Calculated properties

With DFT (PBEsol), we obtain for the Fe_Ir defect in Ir2NiGa in Fm-3m (site fraction 1/16) a substitution energy of -0.18 eV.